formula & space group & case & functional & remark & result \\
\hline
GeHfO$_{4}$ & P2$_{1}$2$_{1}$2 & neutral Ge$_\text{Hf}$, vs. pure elements, 24 atoms/cell & SCAN & doubtful: it includes the strain energy of another functional's geometry & E$_{form}$ 6.30 eV \\
Ta5Rh4Pt & P4/mmm & - & BEEF-vdW & - & electronic DOS in a window of about ±0.2 eV centered on the Fermi energy 0.738 states/eV per atom \\
AsSc & - & (001) surface slab, thickness ≈ 14 Å, Ti substituted for the outermost Sc & DFT-PBEsol & - & mean nearest-neighbour distance 2.580 Å; thickness t measured between outermost atomic centres 10.84 Å; nearest-neighbour separation between a substitutional atom and the host film 2.421 Å \\
Mo$_{3}$Ta$_{5}$ & P4/mmm & - & r²SCAN+SOC & - & electronic DOS in a window of about ±0.2 eV centered on the Fermi energy 0.885 states/eV per atom \\